monoclinic ZrWS<sub>2</sub>Te<sub>2</sub> [No. 6], cell parameters taken from WMoS<sub>2</sub>Te<sub>2</sub> / r2SCAN+rVV10 / DOS near E<sub>F</sub> (about ±0.4 eV): 0.284 states/eV per atom